According to r2SCAN, the V-Ru-Ni compound V₂RuNi₃ (P4/mmm) has a DOS near EF (about ±0.2 eV) of 1.214 states/eV per atom, a polycrystalline shear modulus in the Voigt-Reuss-Hill approximation of 105.2 GPa, an E_Hill of 275.7 GPa, a c11 of 418.7 GPa, a c12 of 124.7 GPa and a c13 of 183.1 GPa.
According to HSE06, Co3NiAl4 (P3m1) has a DOS near EF (about ±0.2 eV) of 0.296 states/eV per atom, a spin polarization near the Fermi level of -11.14 % and a maximum local spin moment of 1.909 μ_B.
At the rev-vdW-DF2 level, ZrSnSe₂Te₂ (P3̄m1) (+1.5% (0001) biaxial strain) shows a DOS near EF (about ±0.2 eV) of 0.342 states/eV per atom, a strain energy of 3.739 meV/atom and a mean in-plane normal stress in the tension-positive convention of 1.409 GPa.
At the LDA level, MgHg2Se3 (P-3m1) shows a DOS near EF (about ±0.2 eV) of 0.460 states/eV per atom.
At the optB86b-vdW level, Co4Pd3Ni3 (P3m1) shows a DOS near EF (about ±0.2 eV) of 1.173 states/eV per atom, a spin polarization near the Fermi level of -68.62 % and a maximum local spin moment of 1.816 μ_B.
According to HLE17, Ni2PtAl3 (P3m1) (+0.5% biaxial strain in the (10-10) plane) has a DOS near EF (about ±0.2 eV) of 0.435 states/eV per atom.
At the AM05 level, nickel gold tin antimonide (Ni₃AuSn₂Sb) (Cm) (+3% (001) biaxial strain) shows a DOS near EF (about ±0.2 eV) of 0.485 states/eV per atom.
According to PBEsol+SOC, EuCo4P3 (P4/mmm) has a DOS near EF (about ±0.2 eV) of 0.675 states/eV per atom, a maximum local spin moment of 6.417 μ_B and a maximum absolute local orbital moment of 0.351 μ_B.
At the HSEsol level, LaPtGa2 (Cmmm) shows a DOS near EF (about ±0.2 eV) of 0.352 states/eV per atom.
At the LAK level, rubidium ruthenium oxide (RbRuO₃) (R3̄m) (remark: doubtful: the average over energy may be far from the value at the Fermi level itself, and can even change the other way) shows a DOS near EF (about ±0.2 eV) of 0.499 states/eV per atom.
According to PBEsol, potassium silver chloride (KAgCl₃) (R3̄c) (initial space group R3̄c) has a DOS near EF (about ±0.2 eV) of 0.254 states/eV per atom.
At the optPBE-vdW level, WCrNi (Imma) (+1% biaxial strain in the (010) plane) shows a DOS near EF (about ±0.2 eV) of 1.195 states/eV per atom, a strain energy of 2.933 meV/atom and a mean in-plane normal stress in the tension-positive convention of 3.680 GPa.
At the r2SCAN level, calcium molybdenum ruthenium oxide (Ca₂MoRuO₆) (C2/m) (remark: doubtful) shows a DOS near EF (about ±0.2 eV) of 0.497 states/eV per atom.
According to PBEsol, CuAlGaTe4 (P222) has a DOS near EF (about ±0.2 eV) of 0.485 states/eV per atom.
According to LDA, the Ag-Pd-Al compound Ag₅Pd₃Al (Imm2) has a DOS near EF (about ±0.2 eV) of 0.297 states/eV per atom.
At the HSE12s level, the W-Cu compound WCu₈ (I4/mmm) (keeping the WIr₈ lattice) shows a DOS near EF (about ±0.2 eV) of 0.471 states/eV per atom.
According to rev-vdW-DF2, Zr₂VS₄Se₂ (P3m1) (at a pressure of 6 GPa) has a DOS near EF (about ±0.2 eV) of 0.411 states/eV per atom, a spin polarization near the Fermi level of -27.33 % and a maximum local spin moment of 0.586 μ_B.
At the LDA level, the Fe-Pt compound FePt₃ (I4/mmm) (-1.5% (001) biaxial strain) shows a DOS near EF (about ±0.2 eV) of 1.184 states/eV per atom, an avg. Fermi velocity vF of 2.910 10⁵ m/s, a spin polarization near the Fermi level of -13.75 %, a maximum local spin moment of 2.959 μ_B, a MAE per atom (> 0 for easy axis) of -0.200 meV/atom and a magnetocrystalline anisotropy energy density (positive for an easy axis) of -2.323 MJ/m³. Measurements on FePt3 (chemically disordered, Fm-3m) find a magnetic anisotropy constant of 0.006 MJ/m³ (film, uniaxial Ku, disordered by ion irradiation). Measurements on unstrained FePt3 (Cu3Au type, Pm-3m) find an ordered moment of 3.3 μB (for Fe, 0 K, saturation moment).
At the HSE06 level, InGe₂Te₃ (Immm) (+1.5% (001) biaxial strain) shows a DOS near EF (about ±0.2 eV) of 0.331 states/eV per atom.
At the HSE06 level, lithium hafnium chloride (LiHf₂Cl₆) (P3̄1m) (at a pressure of 2 GPa) shows a DOS near EF (about ±0.2 eV) of 0.545 states/eV per atom.
At the MS-PBEl level, the Pt-Ni-Ga compound PtNi₂Ga (I4̄m2) shows a DOS near EF (about ±0.2 eV) of 1.306 states/eV per atom and an avg. Fermi velocity vF of 2.178 10⁵ m/s.
At the r2SCAN level, the Lu-Ni compound LuNi₅ (P6/mmm) shows a DOS near EF (about ±0.2 eV) of 0.742 states/eV per atom, a spin polarization near the Fermi level of -52.98 % and a maximum local spin moment of 0.456 μ_B.
According to LDA, the W-Mo-Ru-Ni compound WMoRuNi (Pmm2) has a DOS near EF (about ±0.2 eV) of 0.967 states/eV per atom and an avg. Fermi velocity vF of 3.432 10⁵ m/s.
At the PBEsol level, the Co-Pd-Ni compound CoPdNi (Imm2) shows a DOS near EF (about ±0.2 eV) of 0.937 states/eV per atom, an avg. Fermi velocity vF of 3.130 10⁵ m/s, a spin polarization near the Fermi level of -69.58 % and a maximum local spin moment of 1.855 μ_B.